First-principles data

Hf-Mn-Al compound HfMn$_2$Al$_5$ (space group #139) by r2SCAN -> quadrupole coupling size (Mn) 25.0 MHz, highest NQR line (Mn) 7.51 MHz
Ga1 Ge1 S16 V8 (space group #115) by r2SCAN -> elastic constant (C11) 138 GPa, elastic constant (C12) 30.4 GPa, elastic constant (C13) 45.6 GPa, elastic constant (C33) 127 GPa, elastic constant (C44) 54.3 GPa, elastic constant (C66) 40.4 GPa
barium tin oxide BaSn$_2$O$_3$ (space group #29) by r2SCAN+rVV10 shifted to the HSE06 gap -> refractive index at 589 nm (along a) 3.16, refractive index at 589 nm (along b) 2.51, refractive index at 589 nm (along c) 3.49
Sr-La-Pt compound SrLa$_2$Pt$_9$ (space group #166) by r2SCAN -> permittivity at 633 nm (ε1) -4.2, permittivity at 633 nm (ε2) 23